{"formula": "Na₂Si₃O₇", "sg": "C2/c, no. 15", "xc": "r²SCAN + SOC", "magnitude of the valence-band spin splitting [meV]": 0.00, "spin-splitting parameter α of the valence band [eV Å]": 0.00, "spin-splitting energy ΔE (CB) [meV]": 0.00, "CB spin-splitting coefficient α [eV Å]": 0.00}
{"formula": "K₂ZnPb", "sg": "Cmcm, no. 63", "xc": "r²SCAN + SOC", "magnitude of the valence-band spin splitting [meV]": 0.00, "spin-splitting parameter α of the valence band [eV Å]": 0.00, "spin-splitting energy ΔE (CB) [meV]": 0.00, "CB spin-splitting coefficient α [eV Å]": 0.00}
{"formula": "C₈H₉NO₅S", "sg": "P1̄, no. 2", "xc": "r²SCAN + SOC", "magnitude of the valence-band spin splitting [meV]": 0.00, "spin-splitting parameter α of the valence band [eV Å]": 0.00, "spin-splitting energy ΔE (CB) [meV]": 0.00, "CB spin-splitting coefficient α [eV Å]": 0.00}
{"formula": "Ba₃Sc₂WO₉", "sg": "P3̄m1, no. 164", "xc": "r²SCAN + SOC", "magnitude of the valence-band spin splitting [meV]": 0.00, "spin-splitting parameter α of the valence band [eV Å]": 0.00, "conduction-band split-off energy [eV]": 0.32, "spin-splitting energy ΔE (CB) [meV]": 0.00, "CB spin-splitting coefficient α [eV Å]": 0.00}
{"formula": "MgInAlO₄", "sg": "P4₁22, no. 91", "xc": "r²SCAN + SOC", "magnitude of the valence-band spin splitting [meV]": 0.00, "spin-splitting energy ΔE (CB) [meV]": 0.00}
{"formula": "Ba2MgSi2O7", "sg": "P-421m", "xc": "r²SCAN + SOC", "magnitude of the valence-band spin splitting [meV]": 14, "spin-splitting energy ΔE (CB) [meV]": 0.00}
{"formula": "Ag₆TaNbTe₈", "sg": "P4̄m2, no. 115", "xc": "r²SCAN + SOC", "magnitude of the valence-band spin splitting [meV]": 3, "spin-splitting energy ΔE (CB) [meV]": 0.00}
{"formula": "K₆SrI₈", "sg": "Fm3̄m, no. 225", "xc": "r²SCAN + SOC", "magnitude of the valence-band spin splitting [meV]": 0.00, "spin-splitting parameter α of the valence band [eV Å]": 0.00, "spin-splitting energy ΔE (CB) [meV]": 0.00, "CB spin-splitting coefficient α [eV Å]": 0.00}
{"formula": "CsZrBS₄", "sg": "P2₁/m, no. 11", "xc": "r²SCAN + SOC", "magnitude of the valence-band spin splitting [meV]": 0.00, "spin-splitting parameter α of the valence band [eV Å]": 0.00, "spin-splitting energy ΔE (CB) [meV]": 0.00, "CB spin-splitting coefficient α [eV Å]": 0.00}
{"formula": "C₆H₁₄AgClN₂O₄", "sg": "P2₁/m, no. 11", "xc": "r²SCAN + SOC", "magnitude of the valence-band spin splitting [meV]": 0.00, "spin-splitting parameter α of the valence band [eV Å]": 0.00, "spin-splitting energy ΔE (CB) [meV]": 0.00, "CB spin-splitting coefficient α [eV Å]": 0.00}
{"formula": "Ba2ZnSnS5", "sg": "Cmc21", "xc": "r²SCAN + SOC", "magnitude of the valence-band spin splitting [meV]": 0.00, "spin-splitting energy ΔE (CB) [meV]": 0.00}
{"formula": "RbAgSrCl₄", "sg": "P2₁/m, no. 11", "xc": "r²SCAN + SOC", "magnitude of the valence-band spin splitting [meV]": 0.00, "spin-splitting parameter α of the valence band [eV Å]": 0.00, "spin-splitting energy ΔE (CB) [meV]": 0.00, "CB spin-splitting coefficient α [eV Å]": 0.00}
{"formula": "S₅I₂O₁₈", "sg": "C2/c, no. 15", "xc": "r²SCAN + SOC", "magnitude of the valence-band spin splitting [meV]": 0.00, "spin-splitting parameter α of the valence band [eV Å]": 0.00, "spin-splitting energy ΔE (CB) [meV]": 0.00, "CB spin-splitting coefficient α [eV Å]": 0.00}
{"formula": "KTlBr₄", "sg": "Pnna, no. 52", "xc": "r²SCAN + SOC", "magnitude of the valence-band spin splitting [meV]": 0.00, "spin-splitting parameter α of the valence band [eV Å]": 0.00, "spin-splitting energy ΔE (CB) [meV]": 0.00, "CB spin-splitting coefficient α [eV Å]": 0.00}
{"formula": "ZrNb(PO4)3", "sg": "R3c", "xc": "r²SCAN + SOC", "magnitude of the valence-band spin splitting [meV]": 0.00, "spin-splitting energy ΔE (CB) [meV]": 0.00}
{"formula": "SbAsF₈", "sg": "P2₁/m, no. 11", "xc": "r²SCAN + SOC", "magnitude of the valence-band spin splitting [meV]": 0.00, "spin-splitting parameter α of the valence band [eV Å]": 0.00, "spin-splitting energy ΔE (CB) [meV]": 0.00, "CB spin-splitting coefficient α [eV Å]": 0.00}